DFT results

According to DFT-PBEsol, hexagonal N2NbZr in P-6m2 has a cell volume per atom of 11 Å³ per atom.